Formula  Case  Method  Remark  Adsorption energy (negative if bound) [eV]
SiMe3(NMe2) adsorbed on bare Mo(110)  coverage 0.89 per nm², intact  r2SCAN+rVV10  this method missed its lab check; at best metastable, as a reacted form is lower in r2SCAN+rVV10  -1.33
SiH2 adsorbed on Ru(0001), with a quarter layer of O in hcp hollows (2×2)  coverage 0.99 per nm², intact  RPBE  not checked against measurements; a bond of the surface opens  -3.71